DFT results

We ran r2SCAN+rVV10 on the ligand transfer F* + Hacac → acac* + HF, which hands acac to a top Hf atom (originally bonded to 6 F) on amorphous HfF4 (1.39 nm² cell) (remark: one site of one small amorphous model) and found that its length of the newly formed O-Hf bond in the product is 2.06 Å.
When the reaction C4H12NOSi* + H2O → C4H13NOSi + OH* at a full inhibitor layer of bis(dimethylamino)dimethylsilane (bound by SiMe2(NMe2)2 + H* → SiC4H12N* + C2H7N; 1.7 per nm²) on amorphous HfO2 with 6.7 OH/nm² (slab cell with a surface area of 1.19 nm²) is calculated with r2SCAN+rVV10 (remark: one patch of a glass that a learned potential made), the length of the new O-Hf bond in the product is 2.00 Å.